Calculated properties

AgK₂Rb₃Sb₂ (R3̄m, No. 166); HSE06; computed E_g 1.3 eV
NbAlCa₂O₆ (I4/m, No. 87); SevenNet-l3i5 (machine-learned potential); lowest optical phonon frequency at Γ (imaginary shown as negative) -113.9 cm⁻¹
KN3 (R-3m); RPA@r²SCAN; formation energy 0.0 eV/atom; vs experiment: KN3 (I4/mcm): formation enthalpy -0.33 kcal/mol, or -0.00358 eV/atom
Li₃SbS₄ (P4̄3m, No. 215), (001) biaxial strain, ε_∥ = +1%, ε_⊥ = 0; PBEsol; elastic strain energy 0.868 meV atom⁻¹; direction-averaged in-plane stress σ_ip (positive for tension) 0.640 GPa